MoH* on Si-terminated t-MoSi2(112) by r²SCAN+rVV10//rev-vdW-DF2 (remark: the same calculation in rev-vdW-DF2 missed its lab check) → formation energy (against Mo(s) and H2(g)) 0.08 eV
zinc-blende GeSi (space group F-43m), Hf on Ge's site, ordered model, neutral, Hf relaxed off the site by PBEsol (partly with r²SCAN force constants) + T-matrix and Boltzmann transport (remark: the same calculation in r2SCAN missed its lab check; from a small supercell, whose images affect the defect strongly; the real, disordered material conducts heat much less well) → threshold defect concentration (lowering the lattice thermal conductivity at 300 K by 10%) 7.6e+17 cm⁻³, threshold defect concentration (lowering the lattice thermal conductivity at 300 K by 50%) 2e+19 cm⁻³
non-crystalline HfO2 with 6.7 surface OH groups per square nanometer, reaction [C2H2N3]* + Hf(NMe2)4 → NMe2* + [C2H2N3]Hf(NMe2)3* (Hf(NMe2)4 = tetrakis(dimethylamido)hafnium) at a full inhibitor layer of 1,2,4-triazole (bound by triazole + OH* → C2H2N3* + H2O; 4.2 per nm²), less one molecule per cell,, cell footprint 1.19 nm² by r²SCAN+rVV10 (remark: not checked against measurements; from a constrained structure, not a true saddle; one patch of a glass that a learned potential made) → transition-state energy (relative to the separated reactants) -0.03 eV, activation barrier (from the adsorbed state) 1.20 eV
an adlayer of CN on Hf/N-terminated HfN(100), 1.03 nm² cell by r²SCAN+rVV10//rev-vdW-DF2 (remark: not checked against measurements; the surface itself rearranges) → mean formation energy per adsorbate (7.8 per nm², against CH4(g), NH3(g) and H2(g)) 2.00 eV
bare (111) face of platinum, 3-hexyne adsorbed, cell footprint 1.07 nm² by r²SCAN+rVV10 (remark: its electronic state is in doubt) → molecular adsorption energy (negative if bound) -3.26 eV
initially bare InP(110), after adsorbing 10.9 F per nm², removal of one surface atom as In(g), 1.47 nm² cell by HSE06//r²SCAN+rVV10 (remark: not checked against measurements; a rebuilt layer, which a real surface needn't reach; an upper bound) → removal energy (at the easiest site found, with any ligands taken from the surface) 4.81 eV
Co (space group P63/mmc), free-standing 0.58 nm diameter [0001] nanowire, 10 atoms per repeat by r²SCAN on rescaled PBEsol geometries (remark: a lower magnetic state may have been missed; another spin state competes) → largest atomic magnetic moment 2.07 μB, lowest atomic magnetic moment (negative if opposed to the largest) 1.96 μB, net sum of the atomic magnetic moments (per 10-atom cell) 20.28 μB
Mo (space group Im-3m), free-standing 0.75 nm diameter [100] nanowire, 9 atoms per repeat by PBEsol + non-self-consistent spin-orbit coupling on rescaled r²SCAN geometries (remark: functionals differ widely on its moments) → density of states at the Fermi level 1.47 states/(eV atom)